According to HSE06, Sr2HfSe4 (Pbam) has a theoretical energy band gap of 1.82 eV.
According to HSE06, Ba2CuOsO6 (I4/mmm) has a theoretical energy band gap of 0.80 eV.
At the HSE06 level, Nb2PdTe5 (C2/m) shows a theoretical energy band gap of 0.00 eV.
At the HSE06 level, In2GaPuBr6 (R3) shows a theoretical energy band gap of 2.63 eV.